Simulation summary

* Na₂YSbTe₄ (P2/m): r2SCAN+D3(BJ)-ATM (remark: doubtful: it includes the strain energy of another functional's geometry) formation energy per atom -1.06 eV atom⁻¹
* NaAgCdSiO₄ (I-4): DFT (PBEsol) formation energy per atom -1.67 eV atom⁻¹